r2SCAN+rVV10 run on defect chalcopyrite zinc indium selenide, (100) face finished: E_vac − E_VBM (semilocal DFT) = 6.61 eV, χ (semilocal DFT) = 5.14 eV
r2SCAN+rVV10 run on chalcopyrite CuAlSe2 (space group I-42d), (110) surface, atoms: as cut finished: E_vac − E_VBM (semilocal DFT) = 4.93 eV, χ (semilocal DFT) = 3.41 eV
r2SCAN+rVV10 run on Li2PbO3 (space group C2/c), (10-1) surface finished: E_vac − E_VBM (semilocal DFT) = 6.06 eV, χ (semilocal DFT) = 4.25 eV
r2SCAN+rVV10 run on tetragonal niobium oxyphosphate, (001) face finished: E_vac − E_VBM (semilocal DFT) = 9.39 eV, χ (semilocal DFT) = 5.51 eV
r2SCAN+rVV10 run on InCrO4Cl (space group P4/n), (001) face finished: E_vac − E_VBM (semilocal DFT) = 8.45 eV, χ (semilocal DFT) = 5.92 eV
r2SCAN+rVV10 run on rhombohedral yttrium oxychloride, (11-20) face finished: E_vac − E_VBM (semilocal DFT) = 6.71 eV, χ (semilocal DFT) = 1.97 eV
r2SCAN+rVV10 run on HgSb2F12 (space group R-3), (0001) face finished: E_vac − E_VBM (semilocal DFT) = 11.03 eV, χ (semilocal DFT) = 7.35 eV
r2SCAN+rVV10 run on ScInF6 (space group P2/c), (001) surface, atoms: as cut, against: InP finished: E_vac − E_VBM (semilocal DFT) = 11.77 eV, χ (semilocal DFT) = 5.36 eV, electron injection barrier from InP (non-hybrid DFT) = -1.04 eV, semilocal valence band offset (hole barrier) from InP = 6.38 eV, lowest charge injection barrier from InP with no hybrid-functional correction = -1.04 eV
r2SCAN+rVV10 run on defect chalcopyrite zinc gallium selenide, (100) face finished: E_vac − E_VBM (semilocal DFT) = 6.65 eV, χ (semilocal DFT) = 4.60 eV
r2SCAN+rVV10 run on magnesium gallium selenide (MgGa2Se4) (space group P-42m), (100) face finished: E_vac − E_VBM (semilocal DFT) = 7.14 eV, χ (semilocal DFT) = 5.28 eV
r2SCAN+rVV10 run on TlBiO2(NO3)2 (space group P2/c), (010) face finished: E_vac − E_VBM (semilocal DFT) = 8.55 eV, χ (semilocal DFT) = 6.60 eV
r2SCAN+rVV10 run on GaGe14VO32 (space group Cmmm), (110) surface finished: E_vac − E_VBM (semilocal DFT) = 8.43 eV, χ (semilocal DFT) = 7.15 eV
r2SCAN meta-GGA run on AuInO2 (space group P63/mmc), (10-10) surface, against: TiO2 finished: E_vac − E_VBM (semilocal DFT) = 5.43 eV, χ (semilocal DFT) = 5.14 eV
r2SCAN+rVV10 run on tetragonal PbTiO3 (space group P4mm), (100) surface finished: E_vac − E_VBM (semilocal DFT) = 5.38 eV, χ (semilocal DFT) = 3.34 eV; vs experiment: PbTiO3 (P4mm): ionisation energy 6.9 eV (valence band maximum relative to vacuum)